DFT results

Within GGA-PBE, LaRu3Si2 (space group P6/mmm) is found to have an electronic density of states near the Fermi level (within about 0.4 eV) of 0.865 states/eV per atom.
Within r²SCAN, substitutional gold in face-centered cubic elemental magnesium (1/27 substitution) is found to have an electronic density of states near the Fermi level (within about 0.4 eV) of 0.430 states/eV per atom.
cubic nickel disilicide (space group Fm-3m) was studied in rSCAN, where its electronic density of states near the Fermi level (within about 0.4 eV) equals 0.265 states/eV per atom.
Within GGA-PBEsol, Ag5CuSn2 (space group Pmm2) is found to have an electronic density of states near the Fermi level (within about 0.4 eV) of 0.262 states/eV per atom.
trigonal Ga2SrH2 (space group P-3m1) was studied in GGA-PBEsol, where its electronic density of states near the Fermi level (within about 0.4 eV) equals 0.052 states/eV per atom.
Within LDA, orthorhombic NiFe2MnB2 (space group Fmm2) is found to have an electronic density of states near the Fermi level (within about 0.4 eV) of 0.864 states/eV per atom, an electron spin polarization in an energy window around E_F of 3.31 % and a largest single-site spin moment (m_max) of 1.923 Bohr magnetons.
monoclinic SnCSi6 (space group Pm) was studied in PW91, where its electronic density of states near the Fermi level (within about 0.4 eV) equals 0.160 states/eV per atom.
A tantalum atom occupying a zirconium lattice site in tetragonal ordered Hf0.5Zr0.5N (space group P4/mmm) (-0.8% biaxial strain in the (001) plane, 1/8 doping) was studied in GGA-PBEsol (remark: doubtful), where its electronic density of states near the Fermi level (within about 0.4 eV) equals 0.296 states/eV per atom.
Within GGA-PBE, monoclinic MoWTaAsP2 (space group Cm) is found to have an electronic density of states near the Fermi level (within about 0.4 eV) of 0.431 states/eV per atom and a mixing enthalpy with respect to Amm2 TaWMoP3 and Amm2 TaWMoAs3 of 20.56 meV per atom.
A neutral Ir-on-W antisite in IrWO5 (space group Amm2) (28-atom cell) was studied in LDA, where its electronic density of states near the Fermi level (within about 0.4 eV) equals 0.310 states/eV per atom.
Within SCAN, Bi substituting for Sb in AuSb2 (space group Pa-3) (6.25% Bi) is found to have an electronic density of states near the Fermi level (within about 0.4 eV) of 0.412 states/eV per atom.
Within GGA-PBE, a nanosheet of SnTiS2TeSe is found to have an electronic density of states near the Fermi level (within about 0.4 eV) of 0.332 states/eV per atom and an enthalpy of mixing from the two-dimensional end members TiSnS2Se2 and TiSnS2Te2 of the same structure type of -0.276 meV per atom.